Simulation summary

Compound, Symmetry, Functional, Remark, ΔH_mix relative to Ba₂NiSbO₆ (Fm3̄m) and Sr₂NiSbO₆ (Fm3̄m) [meV per atom]
BaSrNiSbO6, F-43m, TM, doubtful: the cell and its end members may not have kept one structure, 7.106